DFT results

Crystal, Space group, Functional, Energy of mixing from AgGaSTe and AgAlSTe in the I212121 structure [meV/atom]
Ag2AlGaS2Te2, C2, HSE06, 0.583